DFT results

Compound & System & Functional & Remark & Initial-state O 1s core-level shift (CLS, binding-energy scale) from pristine bulk for one atom in the shell 2.9 Å from the defect center, higher in value of the shell's 2 site classes [eV] & Initial-state O 1s BE shift vs. pristine bulk (one atom at 3.1 Å from the defect center, lower-valued of 2 distinct environments there) [eV] & Initial-state O 1s core-level shift (CLS, binding-energy scale) from pristine bulk for one atom in the shell 3.1 Å from the defect center, higher in value of the shell's 2 site classes [eV] & O 1s binding energy shift relative to defect-free bulk in the initial-state approximation (single atom 3.2 Å from the defect centre) [eV] & Initial-state O 1s BE shift vs. pristine bulk (one atom at 3.7 Å from the defect center, lower-valued of 2 distinct environments there) [eV] & Initial-state O 1s core-level shift (CLS, binding-energy scale) from pristine bulk for one atom in the shell 3.7 Å from the defect center, higher in value of the shell's 2 site classes [eV] \\
\hline
baddeleyite-type HfO$_2$ & Al-on-Hf substitution complexed with a W-on-Hf substitution, charge +1 & r2SCAN & such values missed their lab check & 0.20 & -0.05 & 1.05 & 0.51 & 0.01 & 0.77 \\